Calculated properties

Within DFT-r2SCAN, the Ru3NiPt2Al6(0 1 0) surface [Cmmm, orthorhombic] (19.2 Å thin film) is found to have a surface energy σ of 1.89 J/m². Within DFT-PBE, a V_Si^× center (next to 3 Ni and 4 Pt) in PtNiSi [P3m1, trigonal] (periodic cell with 24 atoms) is found to have an average outward breathing displacement of the defect's nearest neighbours of -0.040 Å and a largest atomic shift in the host crystal of 0.118 Å.